First-principles data

amorphous phase of InGaZnO4 (270 K/ps quench), In atom (with a share of the trapped electrons; neighbours O at 2.16, 2.22, 2.23 and 2.34 Å; nearest metal Zn at 2.61 Å; 1.88 Å from the defect) at an O vacancy holding one H (charge -1; as H on metal; the missing O was bonded to 2 In and 1 Ga; nearest metals Zn at 1.5 Å, In at 1.9 Å, Zn at 2.1 Å, Zn at 2.6 Å and Ga at 3.0 Å) by r²SCAN (remark: not checked against measurements; a learned potential made the glass; metals trap two of the electrons, and in HSE06 such forms are almost never as stable as charge +1; includes a lasting rearrangement of the glass; without the cell's charged background, about 0.2 eV higher per unit of positive charge; with the core hole its sign may differ) → initial-state In 1s binding energy relative to the average for indium in the defect-free film 0.40 eV, In 1s binding energy shift in the initial-state approximation, relative to the same atom without the defect 0.34 eV